RhSi (space group Pnma), diffusion of interstitial aluminum, cell setting with b < a < c / r²SCAN / Bader charge on Al in the most stable configuration: 2.12 e / Al magnetic moment in the lowest-energy configuration: 0 Bohr magnetons / defect relaxation volume in the ground state: 16.6 Å^3 / closest Al-Si contact in the lowest-energy structure: 2.38 angstrom / closest Al-Rh contact in the lowest-energy structure: 2.39 angstrom
amorphous Al2O3 with 7.2 OH groups/nm², surface Al atom (bonded to 4 O, and to O of the adsorbate; 1.8 Å below the adsorbate-free surface's top heavy atom) beside intact adsorbed BuPO3H2, surface coverage 0.45 nm⁻² / r2SCAN on r2SCAN+rVV10 geometries (remark: one small patch, and a learned potential made the glass; the surface is metastable, as it has a lower form) / ground-state QTAIM charge of Al: 2.53 e / final-state Bader charge of Al, including the core-hole charge: 2.98 e
wurtzite AlN (space group P63mc), Li on Al's site next to a vacancy of N, charge +1, atom: Al with 4 N at 1.81 to 2.24 Å and 1 Al at 2.64 Å, 2.6 Å from the defect / r²SCAN / Al Bader charge q (ground state): 2.36 e / defect-induced change in the Bader charge on aluminum: -0.04 e
clean (111) surface of palladium, Al atom (in C2H5Al; bonded to C, and to 3 Pd of the surface) of reacted AlEt3 (split into C2H5Al (on Pd) and 2 × C2H5 (on Pd)), surface coverage 0.95 nm⁻² / r2SCAN on r2SCAN+rVV10 geometries (remark: other products may be lower) / ground-state QTAIM charge of Al: 2.00 e / final-state Bader charge of Al, including the core-hole charge: 1.31 e / Bader electrons gained by the adsorbate upon core-hole creation (overestimates the charge transfer): 1.54